DFT results

When Eu₄AgAs [Cmmm] is calculated with rVV10, the net spin moment is 4.90 Bohr magnetons per atom.